DFT results

When Ru2Pt3 [R-3m] is calculated with r²SCAN, the rigidity modulus is 107 GPa, the elastic modulus is 285 GPa, the Poisson's ratio is 0.34, the volumetric mass density is 17.9 g/cm^3, the bulk modulus (K) is 287 GPa and the universal anisotropy is 1.3.